Calculated properties

amorphous Ga-Zn-O with Ga:Zn = 2:1, Zn atom (bonded to 4 O; 3.58 Å from the defect) at interstitial H (charge -1; as H on metal; nearest metals Ga at 1.7 Å, Ga at 1.8 Å, Zn at 2.7 Å, Zn at 3.0 Å and Ga at 3.1 Å); r²SCAN (remark: not checked against measurements; a learned potential made the glass; usually not the lowest form at this charge; without the cell's charged background, about 0.2 eV higher per unit of positive charge; with the core hole its sign may differ); Zn 1s XPS binding energy shift (initial-state approximation) referenced to the mean of all Zn sites in the defect-free film: -0.27 eV; initial-state contribution to the Zn 1s binding energy shift, referenced to the same atom with no defect present: -0.18 eV
C interstitial near the SiO$_2$/4H-SiC(1$\bar{1}$00) interface, in a-SiO$_2$, 5.1 Å from interface 2, bonded to 1 O + 1 Si for q = +2 and 1 O + 2 Si for q = -2; r²SCAN (remark: one site in one model; a metastable level in HSE06; includes a wider rearrangement of the stack; the same calculation in HSE06 missed its lab check); ε(+1/0) − E$_{VBM}$, 4H-SiC: 0.72 eV
H$_3$PO$_4$ attack on a Ti(OH)$_3$-OTi(OH)$_3$ cluster representing TiO$_2$ with Ti–O bond rupture in aqueous medium, no additional explicit H2O molecules, 1 mol/L etchant, path in which the incoming group first binds to the metal; PBE0-D3(BJ)/SMD//B3LYP-D4 (remark: this method missed its lab check; includes the metal's uptake of water; the metal may hold too few waters; forms with a further bridge, which can be much lower, were left out); G(product complex) − G(separated reactants) at 25 °C: -14.4 kJ mol⁻¹
MoO$_2$ adsorbate on Si-terminated Mo$_3$Si(110) bearing 8.9 O atoms nm⁻², supercell area of 1.35 nm²; rev-vdW-DF2 (remark: the surface itself rearranges; the layer rearranges into a lower form than its reference; the layer has a lower arrangement that the search missed); d$_{min}$(Mo–Si), adsorbate Mo to surface Si: 2.42 Å; nearest-neighbour distance from adsorbate Mo to surface Mo: 2.76 Å; d$_{min}$(O–Si), adsorbate O to surface Si: 1.69 Å; r$_{max}$(Mo–O), adsorbate-internal bonds: 1.89 Å
Co(acac)2 adsorbed on Co/Si-terminated CoSi(100) precovered with 5.1 CH3 per nm², 1.56 nm² cell, acac: acetylacetonate; optB88-vdW//rev-vdW-DF2 (remark: the same calculation in rev-vdW-DF2 missed its lab check on clean surfaces); binding energy to the surface (negative if bound): -1.00 eV
shorted Hf$_{0.5}$Zr$_{0.5}$O$_2$ FeCAP (Pca21 phase, (001) orientation) with CoAl(110) on both sides, 8 cation planes thick, ordered alloy, CsCl-type CoAl strained to fit the film, abrupt single-domain model, polarization counted from cubic fluorite, polarized from bottom to top, with one O vacancy in the outermost layer at the top interface, one per 79 Å², neutral cell, planes counted from the interface that the polarization points away from; r2SCAN+rVV10 (remark: not checked against measurements; the electrode is strained by up to 6.9%; the defect may be spread over several sites); local band energy relative to E$_F$ in cation plane 1, with the defect minus without: -0.03 eV; local band energy relative to E$_F$ in cation plane 2, with the defect minus without: -0.07 eV; local band energy relative to E$_F$ in cation plane 3, with the defect minus without: -0.11 eV; local band energy relative to E$_F$ in cation plane 4, with the defect minus without: -0.15 eV; local band energy relative to E$_F$ in cation plane 5, with the defect minus without: -0.20 eV; local band energy relative to E$_F$ in cation plane 6, with the defect minus without: -0.27 eV
SiH$_3$CH$_3$* → CH$_3$* + SiH$_3$* on tetragonal MoSi$_2$(112) (Si-terminated) with 5.6 I/nm² preadsorbed, supercell area of 1.24 nm²; harmonic transition-state theory on rev-vdW-DF2 (remark: this method missed its lab check on clean surfaces' barriers; the barrier may be far too high, as the path may not begin at the reactant's lowest pose; the surface itself rearranges; the layer rearranges into a higher form than its reference, and a lower one may exist; the search may have missed a lower arrangement of the layer); decadic logarithm of the reactive sticking coefficient at 300 °C in the absence of blocking by the layer: -21.1
Si-H bond breaking by aqueous HF$_2$⁻ etchant on silicon (SiH(SiH$_3$)F-H cluster model), plus 3 explicit H2O, etchant conc. 1 M, proceeding associatively; r2SCAN-D4/SMD//B3LYP-D4 (remark: this method missed its lab check; the change with temperature is unreliable); lg(k/s⁻¹) per bond from Eyring theory at 80 °C and c(etchant) = 1 mol/L: 5.8